Computed values

Rb2K2ZnP2 in R-3m (+3.6% uniaxial strain along [1-100], other dimensions held) was studied in TASK, where its calculated direct gap E_g,dir equals 2.902 eV.

Al8C2S7O in Cm (+1.5% biaxial strain in the (010) plane, other dimensions held) was studied in AM05, where its calculated direct gap E_g,dir equals 2.054 eV.

ScGeNO₂ in Imma was studied in r2SCAN+rVV10, where its effective mass of electrons equals 0.90 mₑ.

Within DFT-LDA, TiMoCN in R3m is found to have an electronic density of states near the Fermi level (within about 0.2 eV) of 0.386 states/eV per atom and an average electron speed at the Fermi level of 5.372 10⁵ m/s.